a-Ga-Zn-O (Ga:Zn = 2:1) containing an O_i defect, at a site where it rests at charge 0 as a peroxide ion, with O bonded to Zn at 1.94 Å, Ga at 2.20 Å, and O bonded to Ga at 1.90 Å, Zn at 2.00 Å by DD-PBE0 (remark: a learned potential made the glass; not checked against measurements, and a related check on crystals missed; one site in one model) => transition level (−2/0) below Ec 1.82 eV, transition level (−2/0) above Ev 2.80 eV